{"compound": "polar orthorhombic (Pca21) HfO₂ with Er on 6.25% of the cation sites and compensating vacancies on 1.56% of the O sites", "system": "-2% biaxially strained (001) film, disorder represented by a single Hf₃₀Er₂O₆₃ SQS, concerted polarization flip via Pbcm as the oxygens pass between cations from one side of their plane to the other", "method": "PBEsol", "remark": "not checked against measurements", "switching barrier [meV per formula unit]": 143.0, "energy of the reversed state relative to the start, with the dopants left in place [meV per formula unit]": 2.3, "spontaneous polarization (half the charge switched along c) [μC/cm²]": 66.6}
{"compound": "wurtzite BeO with Mg on 4.17% of the cation sites", "system": "stress-free, one quasi-random Be46Mg2O48 cell, uniform polarization reversal through the layered hexagonal structure", "method": "LDA", "remark": "not checked against measurements", "switching barrier [meV per formula unit]": 321.4, "energy of the reversed state relative to the start, with the dopants left in place [meV per formula unit]": 0.0}
{"compound": "polar orthorhombic (Pca21) Hf0.5Zr0.5O2", "system": "(011) film at +3% biaxial strain, one quasi-random Hf16Zr16O64 cell, uniform polarization reversal with the polar and spacer layers swapping roles", "method": "r2SCAN", "remark": "not checked against measurements", "switching barrier [meV per formula unit]": 23.2, "spontaneous polarization (half the charge switched along c) [μC/cm²]": 40.6}
{"compound": "polar orthorhombic (Pca21) Hf₀.₅Zr₀.₅O₂ with Sc on 12.5% of the cation sites and compensating vacancies on 3.12% of the O sites", "system": "(111) film, biaxial strain ε = -2%, one Hf₁₄Zr₁₄Sc₄O₆₂ quasirandom cell, lowest-lying unconstrained +P to −P path found, 32 f.u.", "method": "r2SCAN", "remark": "not checked against measurements; the polar phase is strongly distorted", "switching barrier [meV per formula unit]": 13.7}